First-principles data

1. beta-Ga2O3 (C2/m), C on O's site, charge -2, at a 4-fold site of O, Cs symmetry: r2SCAN interatomic distance d_C–Ga from the defect C, averaged over 2 adjacent Ga atoms 1.892 Å, net μ_spin 0 Bohr magnetons
2. zinc-blende Ge0.5Si0.5, lanthanum atom occupying a germanium lattice site, 1×10²⁰ cm⁻³ of off-center lanthanum in the -1 charge state, interstitial-like with an adjacent vacancy, ordered host model, no scattering by free electrons or holes: PBEsol (partly with r2SCAN force constants) + T-matrix and Boltzmann transport (remark: the same calculation in r2SCAN missed its lab check on dopants that give free carriers; from a small supercell, whose images affect the defect strongly; the real, disordered material conducts heat much less well; rough, as an atom is too loosely held to be harmonic) κL reduction at 300 K 82 %, defect-induced thermal resistivity at 300 K 43 m K/kW